DFT results

With r2SCAN+rVV10, we obtain for an isolated Ag adatom on Al(100) a dTS(ad–Al), shortest, lowest-barrier hop of 2.49 angstrom, a perpendicular height at the transition state for the most favourable hop, referenced to the clean surface's highest atom of 1.85 angstrom and a magnitude of the Hirshfeld atomic spin population N↑ − N↓ of the adatom at the easiest hop's saddle point of 0.00 μ_B.